{"formula": "orthorhombic Ba6 F1 S15 Ti5", "sg": "C222_1, orthorhombic", "xc": "r²SCAN", "energy above hull [meV/atom]": 0.0, "cohesive energy [eV/atom]": 5.12, "density [g/cm³]": 4.09}